A C atom (in C6H16NSi; bonded to H, 2 C and N; one of 2 alike) of reacted SiH3(NiPr2) (split into C6H16NSi (on Si) and H (on Si)) on bare Si(100) in the p(2×2) buckled-dimer reconstruction (surface coverage 0.85 nm⁻²) was studied in HSE06 ΔSCF on r²SCAN+rVV10 geometries (remark: its lab check passed, but had no case like this; other products may be lower), where its C 1s core ionization energy (relative to the vacuum level of the surface with no adsorbate, calibrated using one experimental peak) equals 291.41 eV.

Y+Ta co-substituted ZrO2 with the tetragonal P42/nmc structure (cation-site fractions: 3.12% Y, 3.12% Ta) (unstressed, disorder represented by a single Zr30YTaO64 quasirandom cell) was studied in r²SCAN (remark: not checked against measurements), where its smallest pseudocubic lattice constant equals 5.095 Å, its second-longest pseudocubic lattice parameter equals 5.099 Å and its largest of the three pseudocubic cell lengths equals 5.232 Å.

Within ωB97M-V/C-PCM//B3LYP-D4, the aqueous cleavage of the Si-Si bond of Si(SiH3)F2-SiH3 (a cluster model of silicon) by HF (6 further explicit waters, etchant at 1 mol/L, an alternative to the lowest path found, associative path) (remark: this method missed its lab check) is found to have a Gibbs free energy barrier at 25 °C (largest rise from the reactants or any preceding minimum) of 91.4 kJ mol⁻¹.

Within PBEsol + Landauer transport, Co at the Σ27 (115)[1-10] symmetric tilt grain boundary in fcc Cu (replacing Cu, 1.0 solute atoms per nm²) (remark: the same calculation in r2SCAN missed its lab check on pure metals' clean boundaries; may depend on the cell's size; the solute hardly binds there; the solute's site lies off the boundary plane; what a magnetic solute adds depends strongly on the functional; may not be converged; the boundary changed form in its last relaxation) is found to have a solute-induced increase in specific grain boundary resistance of 0.091 fΩ m², an area-normalized resistance of 0.212 fΩ m², an average probability of electron reflection of 19.4 % and an area-normalized Landauer conductance of 0.9131 ×10¹⁵ S/m².

Within PBE0-D3(BJ)//ωB97X-D3(BJ), the gas-phase ion-pair formation e⁻ + GaMe2(PH3) → GaMe2⁻ + PH3⁺ + e⁻ (remark: not checked against measurements) is found to have a minimum energy thermochemically required for the reaction at 0 K of 9.20 eV.

the gas-phase electron-impact dissociative ionization Ge(SiCl3)Cl3 + e⁻ → Cl⁺ + Ge(SiCl3)Cl2 + 2e⁻ was studied in r²SCAN-D4//ωB97X-D3(BJ) (remark: not checked against measurements), where its minimum energy thermochemically required for the reaction at 0 K equals 16.78 eV.

Within transition-state theory on optB88-vdW//r²SCAN+rVV10, the reaction MoO2Br* + H2 → MoHO2* + HBr on β-Si3N4(0001) with 6.0 OH and 6.0 NH per nm², carrying the product of O-H* + MoO2Br2 → O-MoO2Br* + HBr (1.50 nm² cell, gas at 10 Pa) (remark: not checked against measurements; the reference surface relaxed to a lower form; the slab has a lower form) is found to have a log10 of the net rate per site in s⁻¹ at 150 °C, ignoring competing reactions of -14.9, a log10 of the net rate per site in s⁻¹ at 250 °C, ignoring competing reactions of -11.7, a log10 of the net rate per site in s⁻¹ at 350 °C, ignoring competing reactions of -9.5 and a log10 of the net rate per site in s⁻¹ at 450 °C, ignoring competing reactions of -7.9.

gaseous MnH(CO)4 (name: tetracarbonylhydridomanganese) was studied in B2GP-PLYP-D3(BJ)//ωB97X-D3(BJ) (remark: not checked against measurements; a ground state's spin is unsure), where its IP_ad equals 9.09 eV.

The reaction Hf(OtBu)4 → C16H35HfO4* + H* (by C-H scission; Hf(OtBu)4 = tetrakis(tert-butoxo)hafnium) at a full inhibitor layer of trimethoxy(propyl)silane (bound by Si(nPr)(OMe)3 → SiC5H13O2* + CH2O* + ½ H2; 2.0 per nm²), less one molecule per cell, on clean W(110) surface (10 Pa gas pressure, 1.48 nm² cell) was studied in transition-state theory on optB88-vdW//r²SCAN+rVV10 (remark: not checked against measurements; the reference layer relaxed to a lower form; with estimated vibrations), where its Arrhenius parameter Ea for the rate constant from the adsorbed state at 250 °C equals 0.53 eV, its log k (base 10, k in s⁻¹) for the surface reaction from the adsorbed state at 250 °C equals 4.6, its decadic logarithm of the reverse reaction rate constant, k in s⁻¹, at 250 °C equals 2.6 and its lg of the reactive collision probability at the surface at 250 °C equals -1.8.

Within rev-vdW-DF2//r²SCAN+rVV10, the reaction Hf(NEtMe)4 → C12H31HfN4* + H* (by C-H scission; Hf(NEtMe)4 = tetrakis(ethylmethylamido)hafnium) on clean Mo(110) surface (cell footprint 1.12 nm²) (remark: not checked against measurements) is found to have a reaction energy from the separated reactants to the adsorbed products of -3.65 eV.

W on Si's site in 4H-SiC [P63mc] (on the 2a site with 4 C neighbours at a mean 1.88 Å) was studied in r²SCAN with HSE06 band edges, where its E_ZPL (hole capture, initial charge 0) equals 1.79 eV, its relaxation energy for hole capture in charge state 0 equals 0.34 eV, its mean phonon energy ħω for hole capture at q = 0 equals 91 meV, its lower limit on the Huang–Rhys factor for hole capture by a center of charge 0 equals 3.8, its classical barrier height Eb for nonradiative h⁺ capture at q = 0 equals 1.53 eV and its free-to-bound emission linewidth at 300 K (hole capture in charge state 0) equals 0.43 eV.

Within PBE0-D3(BJ), gaseous InMe3(C2H4) is found to have a permanent dipole moment of 1.63 D, an orbital energy of the HOMO of -6.77 eV, a theoretical HOMO–LUMO gap of 5.95 eV, a zero-point vibrational correction of 416.1 kJ mol⁻¹, a standard entropy S° at 298 K of 475 J/(mol K) and a strongest IR band position (harmonic) of 1007 cm^-1.

Within transition-state theory on optB88-vdW//r²SCAN+rVV10, the reaction OH* + BuSH → SBu* + H2O (BuSH = butanethiol) on hydroxylated monoclinic ZrO2(-111) with 4.5 bridging OH nm⁻² (10 Pa gas pressure, 1.33 nm² cell) (remark: r2SCAN+rVV10 missed its lab check on sticking probabilities; no saddle was found) is found to have a lg of the reactive collision probability at the surface at 250 °C of -0.5.

Within ωB97M-V//ωB97X-D3(BJ), dissociative electron attachment to gas-phase ZnH(SiH3) yielding H⁻ and Zn(SiH3) (remark: not checked against measurements) is found to have a minimum energy thermochemically required for the reaction at 0 K of 2.49 eV.

Within rev-vdW-DF2, the dissociation of adsorbed SiH2Br2 into adsorbed SiHBr2 and H on Si/Ti-terminated C54 TiSi2(131) (a < b < c setting) (remark: not checked against measurements; an adsorbate has partly split) is found to have a ΔE_rxn (species adsorbed separately) of -0.49 eV.

The reaction O-[C5H15N2Si]* + Hf(NMe2)4 → O-Hf(NMe2)3* + [C5H15N2Si]NMe2 (Hf(NMe2)4 = tetrakis(dimethylamido)hafnium) at a full inhibitor layer of tris(dimethylamino)(methyl)silane (bound by SiMe(NMe2)3 + H* → SiC5H15N2* + C2H7N; 1.4 per nm²) on OH-terminated amorphous SiO2 (4.1 OH nm⁻²) (cell footprint 1.45 nm²) was studied in HSE06-D3(BJ)//r²SCAN+rVV10 (remark: not checked against measurements; from a constrained structure, not a true saddle; one patch of a glass that a learned potential made; the slab has a lower form; the true top may be higher), where its transition-state energy relative to the separated reactants equals 0.65 eV and its activation energy Ea referenced to the adsorbed state equals 1.64 eV.

The etch reaction TiO2(s) + 4 Hhfac(g) → Ti(hfac)4(g) + 2 H2O(g) of periodic bulk crystal of TiO2 [I41/amd] was studied in rev-vdW-DF2//r²SCAN+rVV10 (remark: only r2SCAN+rVV10 has a lab check's verdict), where its overall reaction energy, normalized per atom removed equals 0.11 eV.

Within RPBE//r²SCAN+rVV10, the removal of one surface atom as GeBr2(g) on initially bare Ge(100), with buckled dimers (p(2×2)), after adsorbing 9.4 Br per nm² (1.28 nm² cell) (remark: not checked against measurements; a rebuilt layer, which a real surface needn't reach; an upper bound) is found to have an energy of removal at the most favourable site found, using surface ligands where any are needed of -0.18 eV.

Within CCSD(T)//ωB97X-D3(BJ), the gas-phase dissociative electron attachment e⁻ + α-terpinene → C10H15⁻ (SMILES C[C](C)C1=CC=C(C)CC1) + H (parent molecule: 1-isopropyl-4-methyl-1,3-cyclohexadiene) (remark: not checked against measurements) is found to have a minimum energy thermochemically required for the reaction at 0 K of 2.77 eV.

an oxygen vacancy point defect sitting on the 180° wall between polar domains, wall plane (21-30), in ZnO with the wurtzite (B4) structure (IDB* inversion domain boundary, kinks every 2½ unit cells, wall step by motion of these kinks, defect charge +2, 1 defect per 89 Å² of wall) was studied in r²SCAN on r²SCAN+rVV10 geometries (remark: not checked against measurements), where its total barrier to moving the same area of domain wall with no defect present equals 0.486 eV.

Within r²SCAN + Boltzmann transport with a constant mean free path, the Ba-Sn compound Ba5Sn3 [I4/mcm, #140] (r2SCAN-optimized geometry) (remark: this method missed its lab check; its Fermi surface is small, so slight doping could change this greatly; the bands' parts of the mean Hall coefficient nearly cancel, so unequal scattering could change even its sign; so anisotropic that a polycrystal's value can lie far from the mean) is found to have a single-band carrier concentration at 295 K from the absolute value of the mean RH of 0.309 ×10²² cm⁻³ and a Hall mobility at 295 K normalized to a 1 nm mean free path of 1.09 cm²/Vs.

wurtzite GaN with Lu on 8.33% of the cation sites (stress-free, one quasi-random Ga44Lu4N48 cell, uniform polarization reversal through the layered hexagonal structure) was studied in HSE06 on r²SCAN+rVV10 geometries (remark: not checked against measurements), where its ΔEsw (switching barrier) equals 418.7 meV per formula unit.

The reaction Hf-O + HF → Hf-F + H-O of one molecule with one Hf-O bond in Hf2Si2O5N2 in non-crystalline form (lowest value found among bonds of this type) was studied in rev-vdW-DF2 on r²SCAN+rVV10 geometries (remark: barely checked against measurements; a learned potential made the glass; probably about 0.2 eV too low, to judge by coupled cluster on molecules; the search is unsure in glasses with a metal; the molecule may have easier ways to react; the attacked bond doesn't fully break), where its ETS (vs. free gas + empty glass) equals -0.64 eV.

A Cu_Al center in Cu-Al compound Cu2Al3 [P-3m1, #164] (Al(2d) site) was studied in RPBE + dilute-defect thermodynamics (remark: not checked against measurements; defects are too plentiful for the dilute model), where its effective defect formation energy in the stoichiometric compound at low temperature equals 0.23 eV.